| compound | case | theory | remark | isotropic hyperfine interaction a_iso with platinum-195 [MHz] |
|---|---|---|---|---|
| Si (silicon) | interstitial Pt, charge +1, spin 1/2, about C2h symmetry, nucleus: Pt with 6 Si at 2.38 to 2.43 Å, part of the defect, 2.38 Å from the atom with the most spin | PBEsol on HSE06 geometries | transition-metal guests' couplings missed their lab check; probably depends on the cell's size; much of the isotropic part may be the PAW potential's error; the orbital term is left out, and may be large | -114 |
| α-quartz silicon dioxide | interstitial Pt, charge +1, spin 1/2, about C2 symmetry, nucleus: Pt with 2 O at 2.05 Å, part of the defect and with the most spin | r²SCAN on HSE06 geometries | transition-metal guests' couplings missed their lab check; much of the isotropic part may be the PAW potential's error; the orbital term is left out, and may be large; in a test radical the isotropic part was over 25% off the all-electron value | 7694 |